First-principles data

Cu2ZnSnS4 (I-42m), neutral Cu-on-Sn antisite, 32-atom cell, from the pure elements | PBEsol | energy of formation 1.25 eV